Calculated properties

rhombohedral Mn<sub>3</sub>CoSi<sub>4</sub> [R3], j: 1.6, double counting: fixed, bands: r2scan, kelvin: 600 | r2SCAN+DMFT at 600 K with J = 1.6 eV and a fixed double counting, paramagnetic, with an assumed rate for phonons | DMFT thermopower in the paramagnetic state at 600 K 4 μV K⁻¹